Calculated properties

Formula, Case, Method, Remark, +2/0 CTL relative to the SnO VBM [eV], Trap level (+2/0) below EC of SnO [eV], +2/0 CTL referenced to the VBM of amorphous Al₂O₃ [eV], Energy from the +2/0 transition level up to the amorphous Al₂O₃ CBM [eV]
V_O defect in the vicinity of the interface between a-Al₂O₃ and the (001) surface of SnO, "d = 6.1 Å from interface 2 into a-Al₂O₃, local coordination 3 × Al", HSE06+D3(BJ), one site in one model; one charge is only metastable; not converged with the cell's size; a lower structure may be missing; this method missed its lab check, 0.58, -0.33, 3.94, 1.50